Task: estimate the r²SCAN+rVV10 shifted to the HSE06 gap result for triclinic (C$_{12}$H$_{14}$N$_{2}$)Br$_{2}$ (P-1, no. 2).
Answer: onset of direct absorption at 1 per μm 3.31 eV, computed onset above band gap 0.08 eV, onset of direct absorption at 10 per μm 3.48 eV, direct absorption at 589 nm 0.00 per μm and efficiency of an ideal solar cell 0.5 μm thick by direct absorption 2.3 %

Task: estimate the r²SCAN+U shifted to the HSE06 gap result for trigonal Rb$_{3}$CeNb$_{2}$O$_{8}$ (P-3m1, no. 164).
Answer: onset of direct absorption at 1 per μm 6.28 eV, computed onset above band gap 2.84 eV, onset of direct absorption at 10 per μm 6.88 eV, direct absorption at 589 nm 0.00 per μm and efficiency of an ideal solar cell 0.5 μm thick by direct absorption 0.3 %

Task: estimate the r²SCAN shifted to the HSE06 gap + spin-orbit coupling result for Rb2IF (P4/nmm).
Answer: onset of direct absorption at 1 per μm 4.97 eV, computed onset above band gap 0.04 eV, onset of direct absorption at 10 per μm 5.79 eV, direct absorption at 589 nm 0.00 per μm and efficiency of an ideal solar cell 0.5 μm thick by direct absorption 0.0 %

Q: What does r²SCAN+rVV10 shifted to the HSE06 gap give for monoclinic C$_{3}$H$_{5}$N$_{2}$O$_{4}$PZn (P2$_{1}$/c, no. 14)?
A: The onset of direct absorption at 1 per μm is 6.13 eV, the computed onset above band gap is 0.16 eV, the onset of direct absorption at 10 per μm is 6.17 eV, the direct absorption at 589 nm is 0.00 per μm and the efficiency of an ideal solar cell 0.5 μm thick by direct absorption is 0.0 %.